Computed values

amorphous In-Ga oxide (In:Ga = 3:1), O atom (bonded to 3 In; 3.43 Å from the defect) at an O vacancy holding two H (charge 0; as two H on metals; the missing O was bonded to 3 In and 1 Ga; nearest metals In at 2.1 Å, Ga at 2.2 Å, In at 2.3 Å, In at 2.4 Å and In at 3.3 Å) by HSE06 on r2SCAN geometries (remark: such values missed their lab check; a learned potential made the glass) -> ¹⁷O quadrupole coupling constant (C_Q) 4.29 MHz
the aqueous cleavage of the Sc-O bond of Sc(OH)2(H2O)-OSi(OH)3 (a cluster model of a silicate of Sc) by H3PO4, 3 further explicit waters, etchant at 1 mol/L, a path on which the metal first binds the new group by ωB97M-V/C-PCM//B3LYP-D4 (remark: this method missed its lab check; the metal has fewer neighbors than in many solids, so may react far more easily than its film; the metal may hold too few waters; ωB97M-V's barriers on metals are below measured ones; forms with a further bridge, which can be much lower, were left out) -> Gibbs free energy of activation ΔG‡ at 25 °C for the greatest climb from the reactants or any previously reached minimum 53.5 kJ/mol, base-10 logarithm of the per-bond Eyring rate in s⁻¹ at 25 °C and an etchant concentration of 1 mol L⁻¹ 3.4
the intermediate in the aqueous cleavage of the Si-N bond of Si(OH)-NH at a corner of the cage Si4(NH)6, whose other corners bear H (a cluster model of silicon nitride) by F⁻, 3 further explicit waters, etchant at 1 mol/L, associative path; at this point: adduct by B3LYP-D4/C-PCM -> distance between the central Si and the leaving N 1.857 angstrom, length of the new Si-F bond 1.845 angstrom, angle between the newly formed bond and the leaving-group bond 176 deg
cubic AsB, As on the B site adjacent to As on the B site, in its lowest form at each charge by hybrid DFT (HSE06) (remark: the spin is unsure; the pair may not be bound; not checked against measurements) -> lowest diagonal component of the elastic dipole tensor in its principal axes, for charge state +2 and a Fermi level at the valence band edge (positive if it swells the crystal) 27.6 eV, intermediate principal value of the elastic dipole tensor (positive = expansive) for charge state +2, Fermi level at the VBM 30.3 eV, elastic dipole tensor, max. principal value (q = +2, EF at VBM, > 0 for expansion) 37.0 eV
anatase O2Ti [#141], F-for-O substitution adjacent to a N-for-O substitution, charge +1, spin 1/2, about Cs symmetry, nucleus: Ti with 4 O at 1.81 to 1.98 Å, 1 N at 2.05 Å and 1 F at 2.12 Å, 2.05 Å from the atom with the most spin by hybrid DFT (HSE06) (remark: this charge is never the stable one) -> isotropic HFCC of titanium-47 4.99 MHz, dipolar hyperfine constant T for ⁴⁷Ti (A∥ = a_iso + 2T) 0.46 MHz, CQ(⁴⁷Ti) 30.4 MHz, electric field gradient asymmetry parameter 0.04, ∫(ρ↑ − ρ↓) dV over the atom's Voronoi cell 0.007 electrons, l = 0 projected spin population in the atom's PAW sphere -0.001 electrons
hydroxylated monoclinic HfO2(-111), with 2.3 terminal OH, 2.3 bridging OH and 2.3 H2O per nm², F atom (bonded to Hf of the surface) of reacted F2 (split into 2 × F (on Hf)), coverage 0.76 per nm² by r2SCAN ΔSCF on r2SCAN+rVV10 geometries (remark: not checked against measurements; other products may be lower) -> ΔBE(F 1s) vs. F bonded to F in F2(g) -8.34 eV, F 1s BE shift due to initial-state effects (reference: F attached to one F in an isolated F2 molecule) -5.48 eV, F 1s final-state shift with respect to F bound to F in gas-phase F2 -2.86 eV
HfO4Zr [#7], S-for-O substitution, on the O site with 2 Hf + 2 Zr neighbours at a mean 2.19 Å, net spin 0 μB at charge +6 and 1 μB at charge +5 by hybrid DFT (HSE06) (remark: it has rearranged away from the named sites; one charge is never the lowest (negative U); an unsure charge correction; a lower structure may be missing; such energies were too low in their lab check) -> vertical luminescence energy for conduction-band electron capture, initial defect charge +6 1.06 eV, vertical excitation energy from the defect level to the CBM, initial charge state +5 5.11 eV
clean TiN(100), reaction B2H6 → H* + B2H5* (dissociative adsorption), 1.16 nm² cell by RPBE//r2SCAN+rVV10 (remark: r2SCAN+rVV10 missed its lab check on barriers; a lower path may exist) -> activation barrier from the adsorbed state 1.60 eV, TS energy vs. separated reactants 1.81 eV, reverse barrier 0.43 eV, ΔE‡_overall, largest rise from any state to a subsequent one 1.81 eV
AsGa [#216], Ga-site Ge at the Ga core of the 90° Lomer dislocation, Burgers vector 1/2⟨110⟩, line along ⟨110⟩, glide plane (001), core structure: 5/7 ring, one defect per 16.0 Å of line by DFT (r2SCAN) (remark: this method missed its lab check in Si; includes the potential of a charged line, which depends on the cell; the crystal between the cell's cores is strongly sheared) -> Eb to the dislocation (Eb > 0 attractive), EF − E_VBM = 0.24 eV 1.01 eV, Eb to the dislocation (Eb > 0 attractive), EF − E_VBM = 0.37 eV 1.01 eV
vapor-phase conversion of GeCl4 and GeH4 into GeHCl3 and GeH3Cl by exchange of ligands by transition-state theory with Eckart tunneling on PW6B95-D3(BJ)//ωB97X-D3(BJ) (remark: not checked against measurements) -> log10 k_HPL at 100 °C (k in cm³/molecule/s) -37.3, log10 k_HPL at 200 °C (k in cm³/molecule/s) -32.1, log10 k_HPL at 300 °C (k in cm³/molecule/s) -28.7, log10 k_HPL at 400 °C (k in cm³/molecule/s) -26.3
SiO2 on pseudomorphic Si0.75Ge0.25(110) with the in-plane lattice constant of Si, Si dangling bond (backed by three Si, a centre of the Pb family) with B in place of the Si near the interface, 0.8 Å into the Si0.75Ge0.25 from interface 2 by hybrid DFT (HSE06) (remark: one site in one model; not checked against measurements) -> passivation reaction energy (negative if exothermic) exchanging atoms with α-rhombohedral B and Si (Fermi level at mid-gap of Si0.75Ge0.25) 0.10 eV
an adlayer of tmeda on Al-terminated Ni2Al3(10-11), 1.21 nm² cell, tmeda: tetramethylethylenediamine by rev-vdW-DF2 -> electron work function at a surface coverage of 0.8 nm⁻² 2.46 eV, mean Bader charge per adsorbate at 0.8 per nm² -0.33 e, electron work function at a surface coverage of 1.7 nm⁻² 2.22 eV, mean Bader charge per adsorbate at 1.7 per nm² -0.29 e, electron work function at a surface coverage of 2.5 nm⁻² 1.83 eV, mean Bader charge per adsorbate at 2.5 per nm² -0.21 e
fluorinated (111) face of bixbyite-structured Y2O3 carrying 3.1 bridging fluorine atoms per square nanometer, C atom (in C3H9Si; bonded to 3 H and Si; C-Si 1.85 Å) of reacted SiMe3Cl (split into C3H9Si (on O) and Cl (on Y)), coverage 0.52 per nm² by PBEsol ΔSCF on r2SCAN+rVV10 geometries (remark: its lab check passed, but had no case like this; other products may be lower) -> C 1s core-level binding energy (CLBE, from the surface's pre-adsorption vacuum level, aligned to one measured peak) 289.00 eV
ZrO2 (polar orthorhombic, No. 29) doped with Ca and Mo on 6.25% and 6.25% of the cation sites respectively, stress-free, one quasi-random Zr28Ca2Mo2O64 cell, uniform polarization reversal with oxygen crossing the cation planes, through Pbcm by DFT (r2SCAN) (remark: the same calculation in r2SCAN+rVV10 missed its lab check; real films switch at far lower fields) -> intrinsic coercive field from the maximum slope of the switching path, forward 14.4 MV/cm, intrinsic switching field from the maximum slope of the energy path, backward 13.6 MV/cm
wurtzite GaN, Ca-for-Ga substitution adjacent to Li in an interstitial position, charge +1, spin 1/2, about Cs symmetry, nucleus: Ga with 4 N at 1.91 to 2.00 Å, 2.0 Å from the atom with the most spin by hybrid DFT (HSE06) -> e²qQ/h for ⁶⁹Ga 29.8 MHz, electric field gradient asymmetry parameter 0.54, ∫(ρ↑ − ρ↓) dV over the atom's Voronoi cell -0.005 electrons, l = 0 projected spin population in the atom's PAW sphere -0.004 electrons, Np↑ − Np↓ in the atom's PAW sphere -0.011 electrons, Nd↑ − Nd↓ in the atom's PAW sphere 0.008 electrons
gaseous B(vinyl)2, name: divinylboron by binary-encounter-Bethe (BEB) theory on G0W0 levels//ωB97X-D3(BJ) (remark: not checked against measurements) -> ionization rate constant Kiz for Maxwellian electrons at Te = 2 eV 9.7e-16 m³/s, ionization rate constant Kiz for Maxwellian electrons at Te = 3 eV 4.9e-15 m³/s, ionization rate constant Kiz for Maxwellian electrons at Te = 5 eV 2.3e-14 m³/s, ionization rate constant Kiz for Maxwellian electrons at Te = 10 eV 1e-13 m³/s
isolated Sb adatom on clean β-Si3N4(0001) by transition-state theory on HSE06//r2SCAN+rVV10 with r2SCAN+rVV10's prefactor (remark: the same calculation in r2SCAN+rVV10 missed its lab check on barriers; the surface is metastable, as it has a lower form) -> Γ_hop per path in the easiest direction at 25 °C 6.5e-17 s⁻¹, Γ_hop per path in the easiest direction at 100 °C 4.4e-11 s⁻¹, Γ_hop per path in the easiest direction at 250 °C 0.00019 s⁻¹, Γ_hop per path in the easiest direction at 400 °C 0.93 s⁻¹
CTi [#225], diffusion of interstitial F, at rest F takes a site of C and pushes that atom out by PBEsol on rescaled r2SCAN geometries (remark: not checked against measurements; a lower path may have been missed) -> activation barrier for 3D migration neglecting zero-point vibrational energy 4.34 eV, energy barrier to diffusion in 3D with zero-point vibrational energy from r2SCAN 4.34 eV
interstitial O near the interface of Al2O3 on Al0.25Ga0.75N(0001), 0.9 Å into the amorphous Al2O3 from interface 1, the Ga face, (0001), of Al0.25Ga0.75N against Al2O3, bonded to 3 Al at charge +1, bonded to 3 Al at charge -2 by DFT (r2SCAN) (remark: one site in one model; shallow levels aren't counted; the defect moves or rebonds away from this site; its depth differs with its charge) -> lowest-energy charge state with the Fermi level at the Al0.25Ga0.75N valence band edge 1 e, lowest-energy charge state with the Fermi level at the Al0.25Ga0.75N CBM -2 e
bare Cu(111), Co atom (in C4CoO4; bonded to 4 C, and to 3 Cu of the surface; one of 2 alike) of reacted Co2(CO)8 (split into 2 × C4CoO4 (on Cu)), coverage 1.14 per nm² by RPBE ΔSCF on r2SCAN+rVV10 geometries (remark: not checked against measurements; other products may be lower; less sure for a transition metal in a compound) -> EB(Co 2p3/2) + Φ(adsorbate-free surface) − EB(Co 2p3/2, Co bonded to 5 C and Co in Co2(CO)8 gas) -2.64 eV
gaseous Nb(tBu)Cl4, name: (tert-butyl)tetrachloroniobium by binary-encounter-Bethe (BEB) theory on G0W0 levels//ωB97X-D3(BJ) (remark: not checked against measurements) -> ionization rate constant Kiz for Maxwellian electrons at Te = 2 eV 5.9e-16 m³/s, ionization rate constant Kiz for Maxwellian electrons at Te = 3 eV 5.6e-15 m³/s, ionization rate constant Kiz for Maxwellian electrons at Te = 5 eV 4e-14 m³/s, ionization rate constant Kiz for Maxwellian electrons at Te = 10 eV 2.1e-13 m³/s
reaction Rh(EtCp)(chd)* → Rh(EtCp)* + chd* on Rh(100), chd: 1,3-cyclohexadiene by RPBE//rev-vdW-DF2 (remark: the path may rise further; only an estimate, as no saddle converged) -> apparent activation barrier, referenced to the gas-phase reactant 0.49 eV
P at the coincidence-site interface formed by Mo(110) and wurtzite-type AlN(000-1) with N termination, one solute atom per 0.84 nm², matched at 6:5 surface cells, rotated by 19.5°, AlN strained by 1.4% and -0.6% by DFT (r2SCAN) (remark: not checked against measurements; an idealized interface, with no sites tried inside the AlN) -> ΔE_seg (free surface) for a solute moving from a bulk Mo substitutional site onto the Mo fracture surface, negative if bound -2.51 eV
amorphous indium-zinc oxide (1:1 In:Zn), O atom (bonded to 3 In and 1 Zn; 3.81 Å from the defect) at interstitial H (charge -1; as H on metal; nearest metals In at 1.8 Å, Zn at 2.6 Å, In at 3.1 Å, Zn at 3.1 Å and Zn at 3.1 Å) by LAK on r2SCAN geometries (remark: such values missed their lab check; a learned potential made the glass; usually not the lowest form at this charge) -> ¹⁷O quadrupole coupling constant (C_Q) 2.58 MHz